Within DFT-r2SCAN, InAl5P6 (C222) (remark: without LO-TO splitting) is found to have a highest phonon wavenumber at q = 0 (without LO–TO splitting) of 449 cm⁻¹.